Computed values

formula  space group  case  functional  remark  result
TaV3CN  Imm2  -  PET-OMAD-S (machine-learned potential)  -  wavenumber of the lowest-lying optical phonon at the Brillouin zone centre (negative if imaginary) 121.4 cm-1
K2CsI2Br  Immm  -  PET-OMat-S (machine-learned potential)  -  wavenumber of the lowest-lying optical phonon at the Brillouin zone centre (negative if imaginary) 37.32 cm-1
Pb4SiGe5  Cm  on the lattice of Sn4SiGe5  DFT (PBEsol)  -  wavenumber of the lowest-lying optical phonon at the Brillouin zone centre (negative if imaginary) 14.94 cm-1
Be3N2  P63/mmc  -1.2% biaxial strain in the (0001) plane  PET-OMAD-S (machine-learned potential)  -  wavenumber of the lowest-lying optical phonon at the Brillouin zone centre (negative if imaginary) 236.2 cm-1
trigonal ordered Mg0.25Hg0.75S  P3m1, no. 156  -  r2SCAN meta-GGA  -  wavenumber of the lowest-lying optical phonon at the Brillouin zone centre (negative if imaginary) 20.51 cm-1
tetragonal Sc2RhZn  P4/mmm, no. 123  -  PET-MAD-S 1.6 (machine-learned potential)  -  wavenumber of the lowest-lying optical phonon at the Brillouin zone centre (negative if imaginary) 123.9 cm-1
HfZrZnIn  I4/mmm  at 5 GPa  HSE06 hybrid DFT  -  wavenumber of the lowest-lying optical phonon at the Brillouin zone centre (negative if imaginary) 81.31 cm-1
tetragonal Zr2SiAsTe2  P-4m2, no. 115  +2.25% biaxial strain parallel to (001)  HSE06+D3(BJ)  doubtful: it relaxed to a cell whose proportions differ from the given one's by over 8%  wavenumber of the lowest-lying optical phonon at the Brillouin zone centre (negative if imaginary) 107.6 cm-1
Ca2Al2Se5  P-3m1  -  r2SCAN+D3(BJ)  -  wavenumber of the lowest-lying optical phonon at the Brillouin zone centre (negative if imaginary) 38.44 cm-1
Heusler TiCu2Al  -  +1% biaxial strain parallel to (110)  HISS  -  wavenumber of the lowest-lying optical phonon at the Brillouin zone centre (negative if imaginary) 141.5 cm-1
MgHfO3  R-3  on the lattice of CdHfO3  r2SCAN meta-GGA  -  wavenumber of the lowest-lying optical phonon at the Brillouin zone centre (negative if imaginary) 92.95 cm-1; mean electronic dielectric constant ε∞ 3.665; orientationally averaged refractive index in the long-wavelength limit 1.914; extraordinary minus ordinary refractive index -0.130
Ga3AlPSb3  R3m  -  MACE-MPA-0 (machine-learned potential)  -  wavenumber of the lowest-lying optical phonon at the Brillouin zone centre (negative if imaginary) 39.10 cm-1